{"formula": "SiHCl3 adsorbed on the Mo-precovered (19.4 nm⁻²), Si-terminated (112) surface of tetragonal MoSi2", "case": "1.24 nm² cell", "xc": "rev-vdW-DF2", "remark": "an adsorbed state may be short-lived; it may split as it lands", "net QTAIM charge on the adsorbate [e]": -0.16, "ΔΦ_ads [eV]": -0.35, "highest-frequency harmonic mode of the adsorbate [cm-1]": 2096}